{"compound": "GaN(101̄0) + 6.1 H/nm² (adsorbed on the bare surface)", "system": "removal of one surface atom as NH3(g), surface unit cell of 0.99 nm²", "method": "HSE06//r2SCAN+rVV10", "remark": "not checked against measurements; an upper bound", "energy of removal at the most favourable site found, using surface ligands where any are needed [eV]": 3.58}
{"compound": "CO adsorbed on hydroxylated monoclinic ZrO₂(1̄11), with 2.3 terminal OH, 2.3 bridging OH and 2.3 H₂O per nm²", "system": "0.75 intact molecules per nm²", "method": "HSE06-D3//r2SCAN+rVV10", "remark": "not checked against measurements", "E_ads (negative for stable adsorption) [eV]": -0.46}
{"compound": "α-cristobalite SiO2(101) with 4.9 single silanols per nm²", "system": "band of the Si-O stretch of OH bonded to Hf and Si (one mode per cell) at the reacting site after the step O-H* + Hf(NEt2)4 → O-Hf(NEt2)3* + HNEt2, 1.6 nm² cell", "method": "r2SCAN+rVV10", "remark": "not checked against measurements; the product may have lower forms", "per-cell infrared absorption intensity for light polarized normal to the surface [km/mol]": 120}
{"compound": "adsorbate-free AlN(101̄0)", "system": "band of the symmetric Si-C stretch of CH3 bonded to Si (mixed with the antisymmetric Al-N stretch of N bonded to three Al and Si; the lower in wavenumber of 2 such; one mode per cell) at the reacting site after the step SiMe3(NMe2) → SiMe3* + NMe2*, 0.9 nm² supercell", "method": "r2SCAN+rVV10", "remark": "the product may have lower forms", "harmonic frequency [cm-1]": 647, "harmonic frequency ω of the deuterated analog (D for H) [cm-1]": 598}
{"compound": "surface step Co(CO)₃(NO)(ads) → Co(CO)₃(ads) + NO(ads) on Co/Si-terminated CoSi(100) with a preadsorbed CH₃ coverage of 5.1 nm⁻²", "system": "1.17 nm² surface supercell", "method": "RPBE//rev-vdW-DF2", "remark": "the barrier may be too high, as the path starts above the reactants' lowest state; the saddle has no imaginary mode on a rigid slab; the surface itself rearranges; the layer rearranges into a higher form than its reference, and a lower one may exist; any barrier to entering the layer is left out; further bonds break past the saddle", "apparent activation energy relative to the gas-phase reactant [eV]": 0.64}
{"compound": "Zn2SnO4", "space_group": "P4122", "system": "interstitial F", "method": "r2SCAN with HSE06 band edges", "remark": "a lower state may be missing; the host's gap may be too narrow; the carriers probably lie mostly on the host's atoms; the guest may have taken a host atom's site", "trap level Et − Ev (2+/+) [eV]": 1.09, "trap depth Ec − Et (2+/+) [eV]": 2.18, "trap level Et − Ev (+/−) [eV]": 1.63, "trap depth Ec − Et (+/−) [eV]": 1.64}
{"compound": "β-Si₃N₄(0001) with F and NH coverages of 6.0 and 6.0 nm⁻², respectively", "system": "etch step (*N)2(*NH)SiF + Cl(g) → (*N)2SiClF + *NH• (Cl• breaking the Si-N back bond (to *NH), from the Si side), surface unit cell of 1.50 nm²", "method": "HSE06-D3(BJ)//r2SCAN+rVV10 with a ωB97M-V cluster correction", "remark": "not checked against measurements; other bonds change too; without the halogen atom's spin-orbit coupling", "reaction energy relative to the separated reactants [eV]": 3.85}
{"compound": "N-covered W(110) at a coverage of 4.7 N atoms/nm², starting from the clean surface", "system": "reaction N(g) → N(surface), surface unit cell of 0.85 nm²", "method": "r2SCAN+rVV10", "remark": "this method missed its lab check", "mean differential reaction energy over the range from zero to this coverage [eV]": -6.97}